HSE06 gives interstitial N in β-Ga2O3 (C2/m) (charge +1, spin 1, about Cs symmetry, nucleus: Ga with 4 O at 1.83 to 1.86 Å, 3.08 Å from the atom with the most spin) (remark: the sign means little, as η is near 1) a ⁶⁹Ga nuclear quadrupole coupling eQV_zz/h of -15.9 MHz and an asymmetry parameter η of 0.97. r²SCAN on HSE06 geometries gives Co at the Ga position in gallium(III) nitride (charge 0, spin 2, about Cs symmetry, nucleus: Ga with 4 N at 1.94 to 1.96 Å, 3.18 Å from the atom with the most spin) a ⁶⁹Ga nuclear quadrupole coupling eQV_zz/h of 2.57 MHz and a Voronoi spin population of the atom of 0.009 electrons. HSE06 predicts that Co at the Ga position in IGZO (#10) (Ga and Zn ordered in rows, charge +1, spin 3/2, about Cs symmetry, nucleus: Ga with 5 O at 1.86 to 2.14 Å, 3.32 Å from the atom with the most spin, mean of 2 alike) (remark: the ground state is unsure; the sign means little, as η is near 1) has a ⁶⁹Ga nuclear quadrupole coupling eQV_zz/h of -10.3 MHz and an asymmetry parameter η of 0.95. PBEsol on HSE06 geometries gives Ga on Sn's site in rutile SnO2 (P42/mnm) (charge +1, spin 1, about C2v symmetry, nucleus: Ga with 6 O at 1.90 to 2.21 Å, part of the defect, 2.21 Å from the atom with the most spin) (remark: not a gapped ground state in this method) a ⁶⁹Ga nuclear quadrupole coupling eQV_zz/h of 21.2 MHz and a Voronoi spin population of the atom of -0.010 electrons. HSE06 predicts that Ga on Hf's site in HfZrO4 (Pc) (polar orthorhombic phase, Hf and Zr in alternate (001) planes, charge -2, spin 1/2, about C1 symmetry, nucleus: Ga with 3 O at 1.96 to 2.12 Å, part of the defect and with the most spin) (remark: this charge is never the stable one) has a ⁶⁹Ga nuclear quadrupole coupling eQV_zz/h of 18.7 MHz, an asymmetry parameter η of 0.42, a Voronoi spin population of the atom of 0.495 electrons, a s-orbital spin population in the atom's PAW sphere of 0.378 electrons, a spin-up minus spin-down p occupation in the atom's PAW sphere of 0.073 electrons and a d-projected spin magnetization within the atom's PAW sphere of -0.001 electrons.